With PET-OMAD-S+D3(BJ) (machine-learned potential), we obtain for N-site C (CN) in As1 Ga4 N1 P2 (#8) (on 1 of 4 sublattice sites) a substitution energy E_sub of 2.0 eV.
With vdW-DF2, we obtain for Au-site Ag (AgAu) (next to 8 Au and 6 Mg) in Mg-Au-Sn compound Mg₂Au₄Sn (#12) (on 1 of 24 sublattice sites) (remark: doubtful) a N(E) within ~0.4 eV of E_F of 0.303 states/eV per atom.